First-principles data

When a surface Mo atom (bonded to 10 Mo, and to N of the adsorbate; 0.1 Å above the adsorbate-free surface's top heavy atom; one of 4 alike) beside reacted Mo(NtBu)2(NMe2)2 (split into C10H24MoN3 (on Mo) and C2H6N (on Mo)) on uncovered (110) face of molybdenum (surface concentration Γ = 0.65 nm⁻²) is calculated with r2SCAN ΔSCF on r2SCAN+rVV10 geometries (remark: its lab check passed, but had no case like this; other products may be lower), the core-level Mo 3d5/2 binding energy (from the Fermi level, calibrated to one measured line) is 227.81 eV, the core-level Mo 3d5/2 binding-energy shift (relative to the substrate's own line) is -0.08 eV, the initial-state part of the Mo 3d5/2 shift (relative to the substrate's own line) is 0.03 eV and the final-state (screening) part of the Mo 3d5/2 shift (relative to the substrate's own line) is -0.11 eV.